{"formula": "SiO2(101) surface (α-cristobalite) bearing 4.9 OH/nm² as single silanols", "case": "reaction O-Sb(OEt)2* + H → O-Sb(OEt)(OCHMe)* + H2 (hydrogen abstraction by a radical; following O-H* + Sb(OEt)3 → O-Sb(OEt)2* + EtOH; the grafted Sb is bonded to one O of the surface), 1.63 nm² cell", "xc": "HSE06-D3(BJ)//r2SCAN+rVV10", "remark": "not checked against measurements", "adsorption energy prior to reaction, negative for binding [eV]": 0.05, "energy change on going from the separated reactants to the separated products [eV]": -0.31, "reaction energy ΔE, separated reactants → adsorbed products (before desorption) [eV]": -0.38, "desorption energy of the gaseous product [eV]": 0.07}
{"formula": "otherwise hydrogen-covered germanium (110) surface", "case": "reaction Si(SiH3)4(g) → Si(SiH3)3* + SiH3* (dissociative adsorption) at two bonded surface atoms (bare Ge and bare Ge), 1.36 nm² cell", "xc": "RPBE//r2SCAN+rVV10", "remark": "not checked against measurements", "adsorption energy prior to reaction, negative for binding [eV]": 0.44, "overall reaction energy, from the separated reactants to the product [eV]": 0.01}